First-principles data

Q: What does DFT-r2SCAN give for CCoFeGe₂La₂ in Cm?
A: The electric field gradient (EFG) Vzz at carbon nuclei is -2.67 ×10²¹ V/m² and the EFG asymmetry parameter η at the C site is 0.13.

Q: What does DFT-HSE06 give for Gd₅O₁₂Y₃ in I2₁2₁2₁?
A: The calculated band gap is 5.30 eV.